Calculated properties

Formula & Symmetry & System & Theory & Remark & e²qQ/h for ⁶⁹Ga [MHz] & Spin density integrated over the atom's Voronoi cell [electrons] \\
\hline
beta-Ga$_2$O$_3$ & C2/m, No. 12 & S substitutional on O (S$_{O}$), charge +3, spin 1/2, on the O site with 3 Ga at a mean 1.91 Å, about C1 symmetry, nucleus: Ga with 5 O at 1.88 to 2.03 Å, 2.92 Å from the atom with the most spin & r2SCAN on HSE06 geometries & this charge is never the stable one & 21.0 & 0.003 \\
wurtzite GaN & P63mc & As on N's site next to Li on Ga's site, charge +1, spin 1/2, about C1 symmetry, nucleus: Ga with 3 N at 1.91 to 1.94 Å and 1 As at 2.46 Å, 2.46 Å from the atom with the most spin & r2SCAN on HSE06 geometries & a lower, rearranged state exists & 28.4 & 0.047 \\